With DFT (r2SCAN), we obtain for Sn2Ga2Sr (space group I4/mmm) a Re εr at 633 nm wavelength of 6.4 and an optical dielectric constant (imaginary part, 633 nm) of 30.

Calculations on KLi2UBr6 (space group C2/c) with r²SCAN+U yield an average QTAIM charge of K of 0.86 e, an average QTAIM charge of Li of 0.90 e, an average QTAIM charge of U of 2.04 e and an average QTAIM charge of Br of -0.78 e.

Calculations on PdPt7Ge2Bi2 (space group I4/mmm) with DFT (r2SCAN) yield a Drude plasma frequency of 4.94 eV, a vF,rms of 6.04 ×10⁵ m/s, a ρλ of 13.5 ×10⁻¹⁶ Ω m², a plasma frequency along the direction where it is lowest of 2.12 eV, a max. plasma freq. of 5.86 eV and a resistivity–mean free path product along the best axis of 9.83 ×10⁻¹⁶ Ω m².

Calculations on Ga2Pd2Sm (space group I4/mmm) with DFT (r2SCAN) yield a reflectivity (450 nm) of 33 %, a reflectivity (550 nm) of 58 %, a reflectivity (633 nm) of 67 % and a reflectivity (650 nm) of 69 %.

With DFT (r2SCAN), we obtain for Au2Pt7Y3 (space group R-3m) an Y 4d partial density of states at the Fermi level per eV per Y atom of 0.47, a Pt 5d partial density of states at the Fermi level per eV per Pt atom of 0.45 and an Au 5d partial density of states at the Fermi level per eV per Au atom of 0.098.

Calculations on PbSn5Cl12 (space group C2/m) with r²SCAN+rVV10 yield a convex hull distance ΔE_hull of 97 meV/atom, a crystal binding energy relative to isolated atoms of 3.17 eV/atom, a density ρ of 3.84 g/cm³ and an energy of formation including the spin-orbit interaction of -1.136 eV/atom.

Calculations on Zr2ON2 (space group C2/m) with DFT (r2SCAN) yield an electric field gradient Vzz at O of 1.25 ×10²¹ V/m², an EFG asymmetry parameter η at the O site of 0.85, an absolute value of the nuclear quadrupole coupling constant of oxygen of 0.771 MHz and a highest nuclear quadrupole resonance frequency of oxygen of 0.209 MHz.

Calculations on Be2NaRb3F8 (space group P-3m1) with DFT (r2SCAN) yield an average QTAIM charge of Rb of 0.91 e, an average QTAIM charge of Na of 0.91 e, an average QTAIM charge of Be of 1.78 e and an average QTAIM charge of F of -0.90 e.

Calculations on monoclinic potassium hexacyanoferrate(III) (space group P2_1/c) with DFT (r2SCAN) yield an effective density of states in the valence band at 300 K of 9.7e+20 cm^-3, a valence-band separation Ev1 − Ev2 within the VBM spin channel of 0.00 eV and an energy separation between the spin-up and spin-down valence-band maxima of 0.59 eV.

Calculations on AgTmBaSe3 (space group Cmcm) with r²SCAN+rVV10 yield an a-axis hole mass mh,a of 0.34 m_e, a hole effective mass along c of 0.94 m_e and an effective hole mass parallel to b of 1.2 m_e.

Calculations on Ru5Rh (space group Cm) with DFT (r2SCAN) yield an electric field gradient Vzz at Rh of -0.92 ×10²¹ V/m² and an EFG asymmetry parameter η at the Rh site of 0.47.

Calculations on Bi2InSr2 (space group Cmc2_1) with r²SCAN+rVV10 yield a normalized first moment of the occupied Bi 6p projected density of states about EF of -2.66 eV.